DFT results

| Crystal | System | Method | Remark | Thermodynamically stable charge state with E<sub>F</sub> at the valence band maximum of amorphous InGaZn<sub>4</sub>O<sub>7</sub> [e] | Equilibrium charge state at E<sub>F</sub> = E<sub>C</sub> in a-InGaZn<sub>4</sub>O<sub>7</sub> [e] |
|---|---|---|---|---|---|
| silver interstitial close to the amorphous HfO<sub>2</sub>/amorphous InGaZn<sub>4</sub>O<sub>7</sub> interface | 3.7 Å into the amorphous InGaZn4O7 from interface 2, bonded to 4 O at charge +5, bonded to 3 O + 3 Zn at charge +1 | DFT-HSE06 | one site in one model; shallow levels aren't counted; includes a wider rearrangement of the stack; the defect moves or rebonds away from this site; its depth differs with its charge | 5 | 1 |